H interstitial in 2:3:1 (In:Ga:Zn) amorphous In-Ga-Zn oxide, charge +1, as a hydroxyl whose O is bonded to Ga at 2.00 Å, In at 2.28 Å, Zn at 2.37 Å, with the next O 2.52 Å from H / r2SCAN meta-GGA (remark: a learned potential made the glass; this method's wavenumbers just missed their lab check) / harmonic O-H stretching frequency 3632 cm-1 / O–H bond distance 0.974 Å / Bader atomic charge of H 0.60 e
gas-phase dissociation Fe(C4H6)(CO)2⁺ → Fe(CO)2⁺ + 1,3-C4H6, ligand: butadiene / ωB97M-V//ωB97X-D3(BJ) (remark: not checked against measurements; a ground state's spin is unsure) / D(0 K) 1.52 eV
Si(100)-(2×1), with one H on each dimer atom, band of the rock of CH3 bonded to Si (mixed with the antisymmetric Si-C stretch of CH3 bonded to Si; the 2nd highest in wavenumber of 3 such; 2 modes per cell) at the reacting site after the step Si-H* + SiMe3(NMe2) → Si-SiMe3* + HNMe2, 1.2 nm² cell / rev-vdW-DF2 (remark: the product may have lower forms) / intensity-weighted harmonic frequency ΣI_iω_i/ΣI_i 729 cm-1
gallium zinc oxide (amorphous, 5 Ga per 1 Zn), O atom (bonded to 2 Ga and 1 Zn; 3.45 Å from the defect) at an O vacancy (charge +2; the missing O was bonded to 2 Ga and 1 Zn; nearest metals Ga at 2.0 Å, Zn at 2.4 Å, Ga at 2.9 Å, Ga at 3.0 Å and Ga at 3.1 Å) / LAK on r2SCAN geometries (remark: such values missed their lab check; a learned potential made the glass; includes a lasting rearrangement of the glass) / oxygen-17 quadrupolar coupling C_Q 4.76 MHz
reaction RuO(hfac)* → Ru(hfac)* + O* on Ru(0001), hfac: hexafluoroacetylacetonate / harmonic transition-state theory on r2SCAN+rVV10//rev-vdW-DF2 (remark: the same calculation in rev-vdW-DF2 missed its lab check on barriers) / log10(kf/s⁻¹) at 200 °C 8.4 / log10(kf/s⁻¹) at 300 °C 9.1 / log10(kf/s⁻¹) at 400 °C 9.6 / log₁₀(k_−1/s⁻¹), reverse step, per site with θ = 1 for each reacting adsorbate, T = 300 °C 6.1
clean (111) facet of Cu2O, ordered monolayer of the carboxylic acid C13H23F3O2 (R-COOH → RCOO* + H*, R = 12,12,12-trifluorododecyl, H* on a surface anion), 2.15 molecules per nm², 2 per cell / optB88-vdW on rev-vdW-DF2 geometries (remark: not checked against measurements; a non-stoichiometric surface may be more stable; protons moved, so the layer isn't quite the equation's product; includes a rearrangement of the surface) / grafting energy per molecule from the vapour onto the ungrafted surface (favourable when negative) -2.70 eV
gas-phase reaction Ti(iBu)4 → Ti(iBu)3 + iBu / ωB97M(2)//PBE0-D3(BJ) / BDE at 298 K 257.5 kJ mol⁻¹
the gas-phase reaction Ti(NMe2)3(O2CH) → Ti(NMe2)3 + O2CH / a collision-limit estimate on PBE0-D3(BJ) (remark: not checked against measurements) / maximum possible log10 k∞ at 200 °C, k∞ in s⁻¹ -31.1 / maximum possible log10 k∞ at 300 °C, k∞ in s⁻¹ -22.3 / maximum possible log10 k∞ at 400 °C, k∞ in s⁻¹ -16.1
H interstitial in 1:2:1 (In:Ga:Zn) amorphous In-Ga-Zn oxide, 171-atom sample no. 3 / DD-PBE0 + transition-state theory with r2SCAN prefactors (remark: a learned potential made the glass; the activation energy is too high, to judge by measurements) / log10 D (cm²/s) at 100 °C, q = +1 -18.3 / log10 D (cm²/s) at 200 °C, q = +1 -14.7 / log10 D (cm²/s) at 300 °C, q = +1 -12.3 / log10 D (cm²/s) at 400 °C, q = +1 -10.6
c-[C(O)CH2CHCHCHCHCH2CH]* + O* → c-[C(O)CH2CHCHCHCHCHCH]* + OH* on Cu(111) / RPBE//rev-vdW-DF2 (remark: not checked against measurements) / reaction energy at infinite separation of the adsorbed species -0.41 eV
(010)-oriented β-Ga2O3 with a hydroxylated surface (terminal OH: 5.8 × 10¹⁴ cm⁻², bridging OH: 5.8 × 10¹⁴ cm⁻²), O atom (in GaHO; bonded to H and Ga) of the adsorbed product of the step (O)2GaEt* + H2O → (O)2Ga(OH)* + C2H6 (earlier: GaEt3 binds at O-H and loses Et as C2H6, then the grafted group loses Et as C2H6 to another O-H), coverage 0.73 per nm² / r2SCAN ΔSCF on r2SCAN+rVV10 geometries (remark: not checked against measurements; the product may have lower forms) / O 1s binding energy shift relative to O bonded to 2 H in gas-phase H2O -3.77 eV / initial-state part of BE(O 1s) − BE(1s of O bonded to 2 H in H2O gas) -1.14 eV / O 1s BE shift due to final-state effects, referenced to O with 2 bonded H neighbors in H2O vapor -2.63 eV
gaseous tetraisopropoxozirconium (Zr(OiPr)4), Zr atom (bonded to 4 O), isolated molecule / PBEsol ΔSCF on r2SCAN+rVV10 geometries (remark: its lab check passed, but lacked some of these elements; its calibration, in a metal, may not carry over; less sure for a transition metal in a compound) / Zr 3d5/2 core ionization energy (vacuum-level reference, calibrated using one measured peak) 186.26 eV
the aqueous cleavage of the Sn-O bond of Sn(OH)3-OSn(OH)3 (a cluster model of SnO2) by water, 1 further explicit water, in pure water, hydrolysis / LC-ωPBE-D3(BJ)/SMD//B3LYP-D4 (remark: this method missed its lab check; includes the metal's uptake of water; the metal may hold too few waters; forms with a further bridge, which can be much lower, were left out) / G(reactant complex) − G(separated reactants) at 25 °C -30.6 kJ mol⁻¹ / ΔG(separated reactants → TS) at 25 °C for Sn–O rupture 1.5 kJ mol⁻¹ / Gibbs energy ΔG of the post-reactive complex relative to the reactants at infinite separation (25 °C) -1.1 kJ mol⁻¹
interstitial Li in amorphous Y2Si2O7, charge +1, Fermi level at mid-gap, mean over cells' lowest sites / DD-PBE0 on r2SCAN geometries (remark: not checked against measurements; a learned potential made the glass; the glass settled further in some cells) / E_sol (ref. free Li atom) -4.11 eV
gas-phase atomization of IrI to Ir + I / ωB97M-V//ωB97X-D3(BJ) (remark: not checked against measurements; includes a large, rough spin-orbit shift) / BDE at 0 K 2.57 eV
gaseous GeH3(SH), name: (sulfanyl)germane / ωB97X-D3(BJ) / Ge–H interatomic distance (central atom to ligand) 1.532 Å / R_Ge–S 2.216 Å / smallest ∠(H–Ge–H) 110 deg / largest hydrogen–germanium–hydrogen bond angle 111 deg / smallest angle subtended at germanium by its hydrogen and sulfur neighbours 105 deg / largest H–Ge–S bond angle 110 deg
MoO2Br2···SiH(OSiH3)3 reactant complex on the gas-phase pathway to MoH(O)2Br + SiBr(OSiH3)3, singlet; second reactant: a molecular model of a hydride; surface modeled: silica / ωB97X-D3(BJ) / r_Mo–Br (bond cleaved in the reaction) 2.43 Å / Mayer bond order (MBO) of the Mo–Br bond cleaved during the reaction 0.98 / r_Si–H (bond cleaved in the reaction) 1.46 Å / Mayer bond order (MBO) of the Si–H bond cleaved during the reaction 0.98 / d(Mo–H) for the bond formed by the reaction 3.38 Å / bond order (Mayer) of the Mo–H bond formed on going from reactants to products 0.00
polar orthorhombic (Pca2_1) ZrO2, Gd on 6.25% of cation sites, Ce on 3.12% of cation sites, compensating O vacancies on 1.56% of O sites, stress-free, one quasi-random Zr29Gd2CeO63 cell / DFT-LDA (remark: not checked against measurements) / Hill-averaged bulk modulus 220 GPa / VRH shear modulus 97 GPa
gas-phase reaction Rh(acac)(cod) → Rh(cod) + acac, acac: acetylacetonate, cod: 1,5-cyclooctadiene / ωB97M-V//PBE0-D3(BJ) (remark: not checked against measurements) / enthalpy change for the reaction at 298 K 417.1 kJ mol⁻¹
D022 NbGa3, r2SCAN structure / r2SCAN + SOC / average Fermi velocity 4.79 ×10⁵ m/s
Ta at the Σ5 (310)[001] symmetric tilt grain boundary of Rh (fcc), substituting for Rh, 4.38 solute atoms per nm² / PBEsol + Landauer transport (remark: the same calculation in r2SCAN missed its lab check on pure metals' clean boundaries; may not be converged) / segregation-induced change in GB specific resistance 0.15 fΩ m² / RA product 0.693 fΩ m² / mean reflection coefficient for electrons 61.9 % / area-normalised Landauer conductance, G/A 0.8940 ×10¹⁵ S/m²
the gas-phase dissociation SbOCl⁻ → SbCl + O⁻ / ωB97M-V//ωB97X-D3(BJ) (remark: not checked against measurements) / D(0 K) 4.84 eV
Ia-3 In2O3 containing 1.9×10²¹ Mo atoms/cm³ in place of 6.25% of the In atoms, periodic array of neutral dopants, site beside 6 O, at the undoped r2SCAN lattice, site symmetry -3, no spin-orbit coupling / LAK on r2SCAN geometries (remark: not checked against measurements; another form is close in energy, and other methods may prefer it; dopant states pin the Fermi level, so the carrier count is an estimate) / EF relative to the CB edge (undoped host, rigid bands, equal number of added electrons) 0.359 eV / DOS at the Fermi level in the rigid-band approximation (undoped host, same electron density) 5.3e+20 per eV per cm³
rock-salt zirconium nitride, diffusion of the O(N)-V(N) complex, path: the lowest for long-range travel / r2SCAN meta-GGA (remark: not checked against measurements) / activation barrier for hopping 3.57 eV
Sr and Hf co-doped wurtzite AlN (8.33% and 8.33% of cation sites, respectively), stress-free, one quasi-random Al40Sr4Hf4N48 cell, single domain / DFT (PBEsol) (remark: not checked against measurements) / elastic tensor component C11 296 GPa / elastic tensor component C12 130 GPa / elastic tensor component C13 111 GPa / elastic tensor component C33 272 GPa / elastic tensor component C44 88 GPa
gas-phase abstraction Ru(cymene)(chd) + H → Ru(cyclo[C(C(CH3)2)CHCHC(CH3)CHCH])(chd) + H2, chd: 1,3-cyclohexadiene, cymene: p-cymene / transition-state theory with Eckart tunneling on ωB97M-V//ωB97X-D3(BJ) (remark: not checked against measurements) / decadic logarithm of the fraction of reactive collisions in the infinite-pressure limit at 100 °C -4.7 / decadic logarithm of the fraction of reactive collisions in the infinite-pressure limit at 200 °C -4.2 / decadic logarithm of the fraction of reactive collisions in the infinite-pressure limit at 300 °C -3.9 / decadic logarithm of the fraction of reactive collisions in the infinite-pressure limit at 400 °C -3.6
gaseous RuMe2, name: dimethylruthenium / B2GP-PLYP-D3(BJ)//ωB97X-D3(BJ) (remark: not checked against measurements) / vertical ionization potential 7.45 eV / IE_ad 7.31 eV
bare (100) face of TiN, C atom (bonded to H and 2 C; one of 3 alike) of intact adsorbed Pt(MeCp)Me3, coverage 0.86 per nm² / r2SCAN+rVV10 (remark: partly dissociated, with a bond stretched by over 18%) / carbon–hydrogen bond length 1.09 Å / length of the shortest carbon–carbon bond 1.37 Å / maximum C–C bond length 1.45 Å / vertical position with respect to the top non-H surface atom prior to adsorption 2.8 Å
AlH2Br* -> AlHBr* + H* on γ-TiAl(110) with Al termination / harmonic transition-state theory on optB88-vdW//rev-vdW-DF2 (remark: the same calculation in rev-vdW-DF2 missed its lab check on barriers) / log₁₀(k_−1/s⁻¹), reverse step, per site with θ = 1 for each reacting adsorbate, T = 300 °C 9.1 / log10 of the probability of reaction per surface impingement from the gas at 300 °C 0.0
H-phase Ti2AlC, r2SCAN structure / LAK / G/A (ballistic) across (0001) 0.187 ×10¹⁵ S/m² / G/A (ballistic) across (10-10) 0.547 ×10¹⁵ S/m² / G/A (ballistic) across (11-20) 0.526 ×10¹⁵ S/m² / G/A (ballistic) across (10-11) 0.543 ×10¹⁵ S/m²
a free-standing (011) film of 6 cation layers cut from monoclinic (P21/c) ZrO2, bare / r2SCAN+rVV10 (remark: not checked against measurements) / average metal–oxygen bond distance for surface O bonded to 2 cations 1.98 Å / mean net Bader charge of surface O coordinated to 2 metal atoms -1.21 e / average metal–oxygen bond distance for surface O bonded to 3 cations 2.13 Å / mean net Bader charge of surface O coordinated to 3 metal atoms -1.33 e
reaction of SiH(CH3)3 with HCOOH to form SiH(CH3)2(OCHO) and CH4 in the gas phase / transition-state theory with Eckart tunneling on ωB97M-V//ωB97X-D3(BJ) (remark: this method missed its lab check on rates) / decadic logarithm of the fraction of reactive collisions in the infinite-pressure limit at 100 °C -27.3 / decadic logarithm of the fraction of reactive collisions in the infinite-pressure limit at 200 °C -22.8 / decadic logarithm of the fraction of reactive collisions in the infinite-pressure limit at 300 °C -19.8 / decadic logarithm of the fraction of reactive collisions in the infinite-pressure limit at 400 °C -17.6